Computed values

crystal, space group, case, theory, remark, result
orthorhombic PtTe5 (platinum telluride), Cmmm, -, DFT-PBEsol, doubtful, electronic density of states near the Fermi level (within about 0.4 eV) 0.365 states/eV per atom
tetragonal VIr, -, "Ni replacing vanadium (Ni_V), sublattice concentration 1/16", DFT-r2SCAN, -, electronic density of states near the Fermi level (within about 0.4 eV) 0.927 states/eV per atom; spin polarisation near the Fermi level 0.92 %; largest atomic spin magnetic moment 1.102 μB
C15 ScIr2, Fd-3m, "neutral antisite Ir on the Sc sublattice (Ir_Sc), calculated in a cell of 24 atoms", DFT (LDA), -, electronic density of states near the Fermi level (within about 0.4 eV) 0.920 states/eV per atom
trigonal intermetallic Co7Pd2Ni, P3m1, "Cu replacing Co (Cu_Co) (site 4 of 7), dopant: Cu, 14.3%", vdW-DF, -, electronic density of states near the Fermi level (within about 0.4 eV) 0.960 states/eV per atom; spin polarisation near the Fermi level -61.64 %; M_tot per cell 11.08 μB; largest atomic spin magnetic moment 1.742 μB
tetragonal Ca2CdSbBr3, P4/mmm, -, DFT-PBEsol, -, "electronic density of states near the Fermi level (within about 0.4 eV) 0.174 states/eV per atom; G_H 18.17 GPa; VRH-averaged elastic modulus E 46.43 GPa; Poisson's ratio (Voigt–Reuss–Hill average) 0.278; polycrystalline longitudinal elastic wave velocity v_l 3.710 km/s; speed of sound (shear waves, polycrystal) 2.058 km/s"
FeNi7, I4/mmm, -, DFT-r2SCAN, -, electronic density of states near the Fermi level (within about 0.4 eV) 0.870 states/eV per atom; largest atomic spin magnetic moment 3.087 μB
hexagonal intermetallic CaRh3Sn2, P6mm, "La replacing Ca (La_Ca), sublattice concentration 1/6", r2SCAN+rVV10+SOC, -, electronic density of states near the Fermi level (within about 0.4 eV) 0.460 states/eV per atom
cubic intermetallic InNiSn, F-43m, "neutral antisite Sn on the In sublattice (Sn_In), calculated in a cell of 24 atoms", DFT-PBEsol, -, electronic density of states near the Fermi level (within about 0.4 eV) 0.379 states/eV per atom